DD-r2SCAN run on β-Ga2O3 [C2/m], Os on Ga's site, in its lowest form at each charge (remark: the supercell may bias an open shell's anisotropy; not checked against measurements) finished: slope of the formation energy with tensile biaxial strain in the (001) plane (charge +1, Fermi level at the valence band top) = -64 meV/%, slope of the formation energy with tensile strain under uniaxial stress along [100] (charge +1, Fermi level at the valence band top) = 7 meV/%
hybrid DFT (HSE06) run on sapphire (aluminum(III) oxide), point defect Ru_Al, most stable configuration of each charge state (remark: the supercell may bias an open shell's anisotropy; not checked against measurements) finished: slope of the formation energy with tensile biaxial strain in the (001) plane (charge 0) = -159 meV/%, slope of the formation energy with tensile strain under uniaxial stress along [100] (charge 0) = -56 meV/%
DD-r2SCAN run on magnesium monoxide, point defect Mn_Mg, most stable configuration of each charge state (remark: the supercell may bias an open shell's anisotropy; not checked against measurements) finished: slope of the formation energy with tensile biaxial strain in the (001) plane (charge +2, Fermi level at the valence band top) = -3 meV/%, slope of the formation energy with tensile strain under uniaxial stress along [110] (charge +2, Fermi level at the valence band top) = -1 meV/%
hybrid DFT (HSE06) run on m-hafnium(IV) oxide, F_O-N_O associate, most stable configuration of each charge state (remark: the supercell may bias an open shell's anisotropy; unreliable, as a carrier is only weakly bound; not checked against measurements) finished: slope of the formation energy with tensile biaxial strain in the (001) plane (charge -1, Fermi level at the valence band top) = -83 meV/%, slope of the formation energy with tensile strain under uniaxial stress along [100] (charge -1, Fermi level at the valence band top) = -83 meV/%
hybrid DFT (HSE06) run on quartz (silicon(IV) oxide) [P3₂21, trigonal], point defect C_O, most stable configuration of each charge state (remark: the supercell may bias an open shell's anisotropy; not checked against measurements) finished: slope of the formation energy with tensile biaxial strain in the (001) plane (charge 0) = -47 meV/%, slope of the formation energy with tensile strain under uniaxial stress along [100] (charge 0, minimum over orientations) = -50 meV/%, slope of the formation energy with tensile strain under uniaxial stress along [100] (charge 0, maximum over orientations) = -7 meV/%